Calculated properties

Bi at the Σ7 (321)[-111] symmetric tilt grain boundary in fcc Al, substituting for Al 1.8 Å from the boundary plane, one solute atom per 1.19 nm²
functional: r²SCAN
remark: this method missed its lab check; the solute relaxes over 1 Å off that site
E_seg vs. substitutional solute in bulk Al (E_seg < 0: segregation favored): -0.99 eV